Computed values

Within r2SCAN, NbMo2Cr [F-43m] is found to have a log moment slope with log volume of 6.94 and a hydrostatic bulk modulus of 213 GPa.